DFT results

Within BEEF-vdW, a neutral Si vacancy (site 3 of 8) in Si8Ge5Sn3 (P1) (32-atom cell) is found to have a density of states within about 0.4 eV of the Fermi level of 0.174 states/eV per atom. Within r2SCAN+rVV10, a neutral vacancy on the antimony sublattice (site 2 of 2) in monoclinic BiSb2GaTe6 (#8) (30-atom cell) is found to have a density of states within about 0.4 eV of the Fermi level of 0.410 states/eV per atom. Within r2SCAN, rhombohedral BaPdCuSi (#160) is found to have a density of states within about 0.4 eV of the Fermi level of 0.438 states/eV per atom. Within MN15-L, bismuth incorporated on the sulfur sublattice in 1T-NbS2 (1 in 18) is found to have a density of states within about 0.4 eV of the Fermi level of 0.453 states/eV per atom. Within HSE06, lithium incorporated on the zinc sublattice in trigonal BaMgZn2Ga2 (#164) (1 in 18) is found to have a density of states within about 0.4 eV of the Fermi level of 0.389 states/eV per atom. tetragonal TiMnCu4Ga2 (#123) was studied in r2SCAN, where its density of states within about 0.4 eV of the Fermi level equals 0.337 states/eV per atom, its spin polarisation near the Fermi level equals 9.62 % and its largest spin moment on one atom equals 3.954 μB. Within AM05, LaNiIn (P31m) is found to have a density of states within about 0.4 eV of the Fermi level of 0.734 states/eV per atom. Within HSE06, Au2Zn2Al (P2/c) is found to have a density of states within about 0.4 eV of the Fermi level of 0.252 states/eV per atom. Within N12, orthorhombic HfTaNb6 (#38) is found to have a density of states within about 0.4 eV of the Fermi level of 1.427 states/eV per atom. Scandium incorporated on the yttrium sublattice (next to 12 Ni and 4 Y) in rhombohedral Y3Ni8Ag (#160) (1 in 9) was studied in r2SCAN+SOC, where its density of states within about 0.4 eV of the Fermi level equals 0.810 states/eV per atom. Cadmium incorporated on the bismuth sublattice in trigonal PdSn6Bi2 (#157) (1 in 6) was studied in r2SCAN-L, where its density of states within about 0.4 eV of the Fermi level equals 0.437 states/eV per atom. Within r2SCAN+rVV10, a neutral vacancy on the rhodium sublattice in orthorhombic Ti2Ru3RhAl2 (#25) (32-atom cell) is found to have a density of states within about 0.4 eV of the Fermi level of 0.332 states/eV per atom. Tantalum incorporated on the zirconium sublattice in trigonal ZrPt2Se6 (#164) (1 in 4) was studied in LDA, where its density of states within about 0.4 eV of the Fermi level equals 0.236 states/eV per atom. La6Zn17GaIn6 (C2) was studied in r2SCAN+SOC, where its density of states within about 0.4 eV of the Fermi level equals 0.403 states/eV per atom. Magnesium incorporated on the aluminum sublattice (next to 8 Al and 4 Rh) in hexagonal Rh2Al5 (#194) (1 in 20) was studied in HSE06, where its density of states within about 0.4 eV of the Fermi level equals 0.186 states/eV per atom. Within PBEsol+SOC, cubic TbNi4Au (#216) is found to have a density of states within about 0.4 eV of the Fermi level of 1.793 states/eV per atom, a largest spin moment on one atom of 5.840 μB and a largest orbital moment on one atom, in size of 1.185 μB. cubic Ta3Mo5 (#229) was studied in r2SCAN, where its density of states within about 0.4 eV of the Fermi level equals 0.562 states/eV per atom. Within PBEsol, Ni substituting for Co (next to 12 Co) in Co3Zn (P-6m2) (3.7% Ni) is found to have a density of states within about 0.4 eV of the Fermi level of 0.941 states/eV per atom, a spin polarisation near the Fermi level of -38.67 %, a net spin moment of the cell of 37.17 μB and a largest spin moment on one atom of 1.582 μB. Within PBEsol, tantalum incorporated on the tin sublattice in cubic Ti3Sn (#221) (1 in 8) is found to have a density of states within about 0.4 eV of the Fermi level of 1.343 states/eV per atom. tetragonal NbNi2Zn3 (#123) was studied in WC, where its density of states within about 0.4 eV of the Fermi level equals 0.548 states/eV per atom. Within r2SCAN, a neutral vacancy on the palladium sublattice (next to 4 Al and 8 Pt) in tetragonal Pt4Pd3Al (#139) (32-atom cell) is found to have a density of states within about 0.4 eV of the Fermi level of 0.947 states/eV per atom. Copper incorporated on the silver sublattice in orthorhombic Y5Rh2Ag (#69) (1 in 4) was studied in HSE12s, where its density of states within about 0.4 eV of the Fermi level equals 0.747 states/eV per atom. A neutral Sb-on-Rh antisite (site 2 of 3) in Sr2Rh4Sn3Sb (P-4m2) (30-atom cell) was studied in r2SCAN+SOC, where its density of states within about 0.4 eV of the Fermi level equals 0.505 states/eV per atom. Antimony incorporated on the silicon sublattice (site 2 of 4) in rhombohedral Mo3Si4C7 (#160) (8.33% Sb) was studied in PBEsol, where its density of states within about 0.4 eV of the Fermi level equals 0.360 states/eV per atom. A neutral vacancy on the tungsten sublattice (next to 3 Nb and 5 W) in trigonal NbW2 (#164) (36-atom cell) was studied in PBEsol, where its density of states within about 0.4 eV of the Fermi level equals 0.588 states/eV per atom. A neutral vacancy on the silver sublattice in trigonal NiAgAl3 (#156) (45-atom cell) was studied in HSE06, where its density of states within about 0.4 eV of the Fermi level equals 0.177 states/eV per atom. Within r2SCAN, gallium incorporated on the germanium sublattice (next to 5 Ni and 4 Pt) in tetragonal PtNi3Ge2 (#99) (12.5% Ga) is found to have a density of states within about 0.4 eV of the Fermi level of 0.263 states/eV per atom. Within PBEsol, hafnium incorporated on the calcium sublattice (15-fold site) in triclinic Ca3Cu8Ga3 (#2) (1 in 6) is found to have a density of states within about 0.4 eV of the Fermi level of 0.435 states/eV per atom. Mercury incorporated on the gold sublattice in hexagonal Pd3Au2In3 (#193) (1 in 8) was studied in GAM, where its density of states within about 0.4 eV of the Fermi level equals 0.417 states/eV per atom. Within rVV10, triclinic TaWS3Se (#1) is found to have a density of states within about 0.4 eV of the Fermi level of 0.488 states/eV per atom. hexagonal Ti2SnN (#194) was studied in HSEsol, where its density of states within about 0.4 eV of the Fermi level equals 0.470 states/eV per atom. Manganese incorporated on the magnesium sublattice in cubic SrMg4La (#216) (1 in 16) was studied in HSEsol, where its density of states within about 0.4 eV of the Fermi level equals 0.656 states/eV per atom, its spin polarisation near the Fermi level equals -3.37 %, its net spin moment of the cell equals 4.803 μB and its largest spin moment on one atom equals 4.791 μB.